Computed values

Formula	Space group	measured	Functional	Remark	Formation energy from the elements [eV per atom]
tetragonal Ni4GaSn2Sb	No. 139	-	DFT-PBEsol	-	0.06
tetragonal TiFe2In	No. 123	-	DFT-PBEsol	-	-0.08
tetragonal Ca2Cu3AlSn4	No. 115	-	TM	doubtful: it includes the strain energy of another functional's geometry	-0.34
1T-NiTe2	P-3m1	formation enthalpy -21 kcal/mol (298 K)	PET-OMat-S (machine-learned potential)	doubtful: it includes the strain energy of another functional's geometry	-0.23
BaIn4Sb2	C2/m	-	DFT-HSE06	doubtful: it includes the strain energy of another functional's geometry	-0.33
orthorhombic BaPbHf2O6	No. 25	-	DFT-r2SCAN	-	-3.30
rhombohedral Ti2FeN	No. 166	-	r2SCAN+rVV10	-	-1.00
Ti4SnSiC2	P-6m2	-	MS-PBEl	doubtful: it includes the strain energy of another functional's geometry	-0.79
MoAg	Pmma	-	DFT-PBEsol	-	0.48
AgAuO2	Cmcm	-	DFT-PBEsol	doubtful	0.09
tetragonal Ba4SnBr10	No. 87	-	BLYP	doubtful: it includes the strain energy of another functional's geometry	-2.20
monoclinic In6AlAs2P5	No. 8	-	DFT-PBEsol	-	-0.25
Au3Li7	C2/m	-	DFT-r2SCAN	-	-0.41
monoclinic Pb6SSeTe4	No. 8	-	PET-MAD-S 1.6 (machine-learned potential)	-	-0.56
tetragonal strontium trisulfide	No. 113	-	vdW-DF3-opt2	-	-1.25
monoclinic CuGaSTe	No. 9	-	LAK	doubtful: it includes the strain energy of another functional's geometry	-0.55
La4SiSbS2	Imma	-	SevenNet-0 (machine-learned potential)	-	-1.55
monoclinic LaO2	No. 12	-	WC	-	-3.07
monoclinic Hf2MnSe4	No. 12	-	SevenNet-l3i5 (machine-learned potential)	-	-1.08
tetragonal TaNbPt	No. 129	-	SevenNet-l3i5 (machine-learned potential)	-	-0.39
monoclinic S2I	No. 12	-	rev-vdW-DF2	-	-0.03
MoRu4Ge3	I4/mmm	-	DFT-PBEsol	-	-0.10
Al7P2N3Sb2	Cm	-	OFR2	doubtful: it includes the strain energy of another functional's geometry	-0.58
BaCrSe3	Pm-3m	-	DFT-r2SCAN	not the ground state	-1.19